DFT results

r2SCAN, quasi-harmonic to first order run on Ge1 Li2 O4 Rb2 (space group P-1) finished: mean linear thermal expansion at 300 K by r2SCAN = 24.3 10⁻⁶/K, mean Grüneisen parameter at 300 K by r2SCAN = 1.49, thermal pressure coefficient at 300 K by r2SCAN = 3.21 MPa/K
r2SCAN+U run on O7 Tb2 V2 (space group Fd-3m) finished: volume = 11.5 Å³ per atom
r2SCAN+rVV10 run on Bi1 Cu1 Te2 (space group P3m1) (remark: without spin-orbit coupling) finished: calculated band gap = 0.74 eV
r2SCAN run on Ca4 O9 Ta2 (space group P-3c1) finished: electronic permittivity = 3.64, lowest optical vibration at Γ = 68 cm⁻¹, highest vibration at Γ, with the longitudinal shift = 774 cm⁻¹
r2SCAN run on Zr6MnZn5 (space group Immm) finished: density = 7.15 g/cm³, energy above competing phases = 39 meV/atom, cohesive energy = 3.98 eV/atom, states at Fermi level = 0.49 per eV per atom
phonons alone in r2SCAN, at 300 K run on Sc3Cu4Si4 (space group Immm) finished: mean free path of electrons at 300 K in r2SCAN = 18.3 nm
r2SCAN+rVV10 run on In2 Se3 (space group Cc), (0 1 0) face finished: ionization potential = 5.64 eV
r2SCAN+U run on Ba3 Cr1 Se5 (space group P63/mcm) finished: density = 5.62 g/cm³, energy above competing phases = 54 meV/atom
r2SCAN run on Ba2Lu2O5 (space group Ima2), (110) surface finished: surface energy = 1.08 J/m²
r2SCAN run on Ag2 Se3 Si1 (space group Cc) finished: net magnetic moment = 0.00 μB per atom
r2SCAN with the coupling to phonons run on Rh4ZnSi2 (space group P4/mmm) finished: Sommerfeld coefficient γ in r2SCAN = 6.07 mJ/(mol K²)
r2SCAN run on clinopyroxene ZnSiO3 (space group C2/c) finished: net magnetic moment = 0.00 μB per atom
r2SCAN+U run on CuCr2O4 (space group I41/amd) finished: free path beyond which half of the heat is carried at 300 K by the Boltzmann equation in r2SCAN+U = 18.1 nm, share of the heat-carrying phonons' scattering that is by four-phonon collisions at 300 K by the Boltzmann equation in r2SCAN+U = 16.1 %, rise in the lattice thermal conductivity in r2SCAN+U at 300 K with one isotope of each element = 0.52 %
HSE06, on the structure from r2SCAN, of the electrons alone, at long wavelengths run on Al3 Ca3 N5 (space group P-1) finished: birefringence in HSE06 = 0.032, refractive index in HSE06 = 2.137
r2SCAN run on Ga1 N1 O2 Zn2 (space group Cmc21) finished: calculated Kane energy of the transition across the least direct gap = 1.75 eV
AMSET without the carriers' screening of phonons (r2SCAN's bands fitted to HSE06's, with spin-orbit coupling) run on Ag2HgSiSe4 (space group I-42m) finished: Seebeck coefficient with 10¹⁹ electrons per cm³ at 900 K by AMSET = -194 μV/K, rate at which polar phonons scatter electrons in the pure crystal at 900 K = 142.6 per ps, share of polar phonons in the pure crystal's scattering of electrons at 900 K = 95 %
r2SCAN+rVV10 run on F3 In2 (space group P21/c) finished: density = 5.07 g/cm³, energy above competing phases = 63 meV/atom, cohesive energy = 3.80 eV/atom
r2SCAN run on Ba1 Mg1 Te2 (space group Pnma) finished: shear modulus = 17 GPa, Young's modulus = 42 GPa
phonons alone in r2SCAN, at 300 K run on MAX-phase Zr2InN finished: mean free path of electrons at 300 K in r2SCAN = 6.5 nm
HSE06+D3 run on Ag1 Ge1 In1 Se4 (space group I-4) finished: formation energy = -0.43 eV per atom
r2SCAN+U, with HSE06's ε∞ run on Ni2V2O7 (space group P21/c) finished: highest vibration at Γ, with the longitudinal shift = 1000 cm⁻¹
r2SCAN run on Mn3Ge2 (space group R-3m), (10-11) surface finished: work function = 4.30 eV
PBE0 run on SrS (space group Pm-3m) finished: electronic permittivity = 5.02, lowest optical vibration at Γ = 123 cm⁻¹, highest vibration at Γ, with the longitudinal shift = 273 cm⁻¹ [measured: SrS (rock-salt, Fm-3m): electronic permittivity 4.36]
r2SCAN+rVV10 run on Cd2Sn2As3P (space group C2) finished: lattice thermal conductivity along a at 300 K by the Boltzmann equation in r2SCAN = 8.60 W/(m K), lattice thermal conductivity along b at 300 K by the Boltzmann equation in r2SCAN = 8.18 W/(m K), lattice thermal conductivity along c at 300 K by the Boltzmann equation in r2SCAN = 7.89 W/(m K), free path beyond which half of the heat is carried at 300 K by the Boltzmann equation in r2SCAN = 234.5 nm, mean lattice thermal conductivity with one isotope of each element at 300 K by the Boltzmann equation in r2SCAN = 8.32 W/(m K), share of the heat-carrying phonons' scattering that is by four-phonon collisions in r2SCAN with dispersion forces at 300 K = 19.9 %
HSE06 run on In2SiO5 (space group I41/amd) finished: calculated band gap = 4.04 eV
AMSET (on HSE06's bands) run on Se1 Si1 (space group P21/c), wavelength: 800, thickness: 600, diameter: 5, bias: 1.2, gap: HSE06, bands: hse06 finished: mobility of electrons in the photodiode = 57.0 cm²/(V s), mobility of holes in the photodiode = 30.1 cm²/(V s)
Boltzmann equation in r2SCAN, with Sc's mass set to 178.5 run on ordered Sc1.5Al0.5N (space group P63/mmc), temperature: 300, mass of: Sc, mass: 178.5 (remark: without scattering by electrons; metallic, and in good metals electrons carry most of the heat; the lattice part leaves out scattering by electrons, so may be too high) finished: mean lattice thermal conductivity at 300 K by the Boltzmann equation in r2SCAN, with one element's mass changed = 7.12 W/(m K), lattice thermal conductivity in its best direction at 300 K by the Boltzmann equation in r2SCAN, with one element's mass changed = 8.59 W/(m K), lattice thermal conductivity in its worst direction at 300 K by the Boltzmann equation in r2SCAN, with one element's mass changed = 4.17 W/(m K), ratio of the best direction's lattice thermal conductivity to the worst's at 300 K by the Boltzmann equation in r2SCAN, with one element's mass changed = 2.06, mean lattice thermal conductivity with one isotope of each element at 300 K by the Boltzmann equation in r2SCAN, with one element's mass changed = 7.12 W/(m K), lattice thermal conductivity along a at 300 K by the Boltzmann equation in r2SCAN, with one element's mass changed = 8.59 W/(m K)
r2SCAN run on Ni9SiSb2 (space group P-3m1) finished: volume = 11.9 Å³ per atom
PBEsol run on BiTe (space group P-3m1) finished: net magnetic moment = 0.00 μB per atom
Boltzmann equation in r2SCAN, with K's mass set to 1 run on K3 Nb8 O21 (space group P63/mcm), temperature: 300, mass of: K, mass: 1.0 finished: mean width of the phonons, as a share of their frequency, at 300 K by the Boltzmann equation in r2SCAN, with one element's mass changed = 6.13 %, share of the lattice thermal conductivity that is tunnelling between modes at 300 K by the Boltzmann equation in r2SCAN, with one element's mass changed = 37.55 %, share of the heat-carrying phonons' scattering that is by four-phonon collisions at 300 K by the Boltzmann equation in r2SCAN, with one element's mass changed = 14.6 %, free path beyond which half of the heat is carried at 300 K by the Boltzmann equation in r2SCAN, with one element's mass changed = 22.2 nm
B3LYP run on AgCd2AlO4 (space group Pmn21) finished: volume = 15.0 Å³ per atom
r2SCAN+rVV10 run on Ge1 O3 Ti1 (space group R-3), (0001) face finished: surface energy = 0.14 J/m²